With r2SCAN, we obtain for an extra In atom in amorphous Ta2N (relaxed from the largest voids, mean over sites) (remark: a learned potential made the glass) a Bader charge of In (at rest) of -0.42 e, a Bader volume of In (at rest) of 19.8 Å³, a magnetic moment of In (at rest) of 0.0 μB and a distance from In to its nearest atom (at rest) of 2.64 Å.